DFT results

DFT-PBEsol predicts that Co3Ni (space group Pm-3m) has a mean spin polarisation of a current that phonons alone scatter of 92 %, a largest spin polarisation along any direction of a current that phonons alone scatter of 92 %, a size of the mean spin polarisation of a current that phonons alone scatter of 92 % and a phonon-limited resistivity at 300 K along the best direction of 2.03 μΩ cm.

DFT-PBEsol predicts that Fe2CoGe (space group F-43m) has a mean spin polarisation of a current that phonons alone scatter of 71 %, a largest spin polarisation along any direction of a current that phonons alone scatter of 71 %, a size of the mean spin polarisation of a current that phonons alone scatter of 71 % and a phonon-limited resistivity at 300 K along the best direction of 12.67 μΩ cm.